Calculated properties

Compound & Symmetry & Case & Theory & Result \\
\hline
Pd7SiAl8 & Fd-3m & far pair & AM05 & density of states within about 0.4 eV of the Fermi level 0.276 states/eV per atom \\
Zr$_{2}$Nb$_{2}$CN & P4mm, tetragonal & Hf replacing Zr (Hf$_\text{Zr}$) (next to 1 N), 25% Hf & LDA & density of states within about 0.4 eV of the Fermi level 0.686 states/eV per atom \\
Hf$_{2}$CSe MAX phase & - & neutral vacancy on the Hf sublattice (V$_\text{Hf}$), 32-atom cell & HSE06 & density of states within about 0.4 eV of the Fermi level 0.178 states/eV per atom \\
TaCu3Zn2 & P4/mmm & neutral Zn-on-Cu antisite (14-fold site), 24-atom cell & HISS & density of states within about 0.4 eV of the Fermi level 0.280 states/eV per atom \\
CuAl2-type Ta$_{2}$Ni & - & - & r2SCAN & density of states within about 0.4 eV of the Fermi level 0.840 states/eV per atom \\
rock salt indium arsenide & - & N replacing As (N$_\text{As}$), 1 in 16 & PBEsol & density of states within about 0.4 eV of the Fermi level 0.451 states/eV per atom \\
RuPtNi2Al2 & P4mm & neutral Pt-on-Al antisite (8-fold site), 24-atom cell & r2SCAN & density of states within about 0.4 eV of the Fermi level 0.837 states/eV per atom \\
Cu2PdGeSe4 & I-42m & Sb substituting for Se, 1 in 16 & HSE06 & density of states within about 0.4 eV of the Fermi level 0.244 states/eV per atom \\
Hf$_{2}$TiV$_{2}$Se$_{10}$ & P-3m1, trigonal & - & LDA & density of states within about 0.4 eV of the Fermi level 0.537 states/eV per atom; spin polarisation near the Fermi level 45.68 %; largest spin moment on one atom 1.200 μB \\
Hf$_{3}$NbAl$_{8}$ & R3m, rhombohedral & neutral vacancy on the Al sublattice (V$_\text{Al}$) (site 2 of 4), 48-atom cell & r2SCAN & density of states within about 0.4 eV of the Fermi level 0.331 states/eV per atom \\
Sc5RuNi2 & I4/mcm & neutral B interstitial, 32-atom cell & HSE06 & density of states within about 0.4 eV of the Fermi level 0.592 states/eV per atom \\
RhCu$_{2}$ & P-3m1, trigonal & Co replacing Rh (Co$_\text{Rh}$), 1 in 9 & r2SCAN+rVV10 & density of states within about 0.4 eV of the Fermi level 0.642 states/eV per atom; spin polarisation near the Fermi level -16.32 %; net spin moment of the cell 3.917 μB; largest spin moment on one atom 2.058 μB \\
ordered WSnS$_{3.5}$Se$_{0.5}$ & Cm, monoclinic & neutral antisite Sn on the W sublattice (Sn$_\text{W}$), 36-atom cell & LDA & density of states within about 0.4 eV of the Fermi level 0.287 states/eV per atom \\
ZrSn$_{3}$Se$_{8}$ & P2/m, monoclinic & - & rVV10 & density of states within about 0.4 eV of the Fermi level 0.349 states/eV per atom \\
TiSnS$_{2}$Se$_{2}$ & Cm, monoclinic & neutral vacancy on the Se sublattice (V$_\text{Se}$) (site 3 of 3), 36-atom cell & PBEsol & density of states within about 0.4 eV of the Fermi level 0.351 states/eV per atom \\
PdAu$_{7}$Ag$_{4}$ & P-1, triclinic & neutral antisite Ag on the Au sublattice (Ag$_\text{Au}$) (site 4 of 4), 24-atom cell & HSE06 & density of states within about 0.4 eV of the Fermi level 0.222 states/eV per atom \\
Li5Tl2 & R-3m & neutral Li vacancy (site 2 of 3), 28-atom cell & r2SCAN+D3(BJ) & density of states within about 0.4 eV of the Fermi level 0.352 states/eV per atom \\
Cr (chromium) & Im-3m, cubic & Y on a lattice site (Y$_\text{Cr}$), 1 in 32 & r2SCAN & density of states within about 0.4 eV of the Fermi level 0.670 states/eV per atom \\
ordered LaAg$_{2}$In$_{0.5}$Ga$_{1.5}$ & P-4m2, tetragonal & Si replacing In (Si$_\text{In}$), 1 in 4 & r2SCAN+SOC & density of states within about 0.4 eV of the Fermi level 0.537 states/eV per atom \\
Sr$_{2}$RuNbO$_{6}$ & Fm-3m, cubic & Pd replacing Ru (Pd$_\text{Ru}$), 1 in 4 & PBEsol & density of states within about 0.4 eV of the Fermi level 0.422 states/eV per atom; spin polarisation near the Fermi level -4.09 %; net spin moment of the cell 0.401 μB; largest spin moment on one atom 0.106 μB \\
Fe6NiPtN2 & Fm-3m & - & PBEsol+SOC & density of states within about 0.4 eV of the Fermi level 0.977 states/eV per atom; largest spin moment on one atom 2.460 μB; largest orbital moment on one atom, in size 0.119 μB \\
Ba$_{2}$PdZn$_{3}$Ga$_{4}$ & P-4m2, tetragonal & neutral vacancy on the Ba sublattice (V$_\text{Ba}$), 30-atom cell & HSE03 & density of states within about 0.4 eV of the Fermi level 0.395 states/eV per atom \\
Zr$_{5}$C$_{4}$N & C2/m, monoclinic & - & HSE06 & density of states within about 0.4 eV of the Fermi level 0.130 states/eV per atom \\
DyPdBi & F-43m, cubic & Pb replacing Bi (Pb$_\text{Bi}$), 1 in 8 & PBEsol & density of states within about 0.4 eV of the Fermi level 1.866 states/eV per atom; spin polarisation near the Fermi level -81.01 %; net spin moment of the cell 38.92 μB; largest spin moment on one atom 4.755 μB \\